Simulation summary

1. NaLi2AlF6 (R3): r2SCAN formation energy -3.44 eV/atom
2. CuS2 (Pnnm): r2SCAN density 4.32 g/cm³, energy above competing phases 2 meV/atom, cohesive energy 3.46 eV/atom, states at Fermi level 0.42 per eV per atom; vs experimental value: CuS2 (pyrite type, Pa-3): density 4.24 g/cm³
3. Na4P2S7 (Fmm2): G0W0 from r2SCAN theoretical excess of the least direct gap over the band gap by G0W0, before the exciton 0.00 eV
4. LiLuOF2 (Pnma): r2SCAN net magnetic moment 0.00 μB/atom
5. YIr2PtGa2 (Cmmm): r2SCAN net magnetic moment 0.00 μB/atom
6. Rb2WO4 (P-3m1): PBE formation energy -2.20 eV/atom
7. Ba2(BO3)(NO3) (Pmm2): r2SCAN volume 13.3 Å³/atom
8. LaSeCl (Pnma): HSE06 theoretical least direct gap 2.09 eV
9. RhTeI (P3m1): HSE06 theoretical band gap 0.89 eV
10. EuNi2Ru2B4 (P4_2mc): PBE volume 11.2 Å³/atom
11. Ni3SbO6 (P1): r2SCAN+U formation energy -1.32 eV/atom
12. NaSbSe2 (Cc): r2SCAN+rVV10 net magnetic moment 0.00 μB/atom
13. V7Ir9 (I4/mmm): PBE bulk modulus 283 GPa
14. Eu2BN2I (C2/m): r2SCAN largest atomic moment 6.68 μB, magnetisation 1.15 T, lead of parallel spins over the best other order 4 meV per magnetic atom
15. Mn2Fe5Al (P4/mmm): r2SCAN volume 12.5 Å³/atom
16. Na2BaGe4 (P1): r2SCAN net magnetic moment 0.00 μB/atom
17. K2Mn3S4 (C222): r2SCAN bipolar splitting 0.33 eV
18. LiNiO2 (C2/c): r2SCAN+U largest atomic moment 1.01 μB, magnetisation 0.00 T, lead of parallel spins over the best other order -1.4 meV per magnetic atom
19. Na2(NO2)(NO3) (P1): r2SCAN shear modulus 8.3 GPa
20. RbSbO2 (C2/c): r2SCAN+rVV10 theoretical least direct gap 2.44 eV
21. Y2Cr4Al3C3 (C2/m): r2SCAN density 5.04 g/cm³, energy above competing phases -31 meV/atom, cohesive energy 5.00 eV/atom, states at Fermi level 0.38 per eV per atom
22. U2ONS2 (P-4m2), compare: mixture: RPBE against the same mixture energy in RPBE above the mixture of its competing phases 14 meV per atom
23. Cs4Co2Fe2O9 (C2): r2SCAN+rVV10 density 4.30 g/cm³, cohesive energy 4.45 eV/atom
24. Cu5Fe2Cr3O10 (C2/m): r2SCAN+U density 5.57 g/cm³, energy above competing phases 5 meV/atom